InP (F-43m), ordered alloy with Si on 1 of 8 In sites, neutral In7SiP8 cell of symmetry F-43m, in tension along [111], other stresses relaxed
functional: r2SCAN
d(Si–P) of the most stretched bond at tensile strain ε = 12.5%: 2.624 Å
d(Si–P) of the most stretched bond at tensile strain ε = 15%: 2.741 Å
d(Si–P) of the most stretched bond at tensile strain ε = 15.6%: 2.895 Å
d(Si–P) of the most stretched bond at tensile strain ε = 16.2%: 3.018 Å
d(Si–P) of the most stretched bond at tensile strain ε = 17.5%: 3.111 Å
d(Si–P) of the most stretched bond at tensile strain ε = 20%: 3.091 Å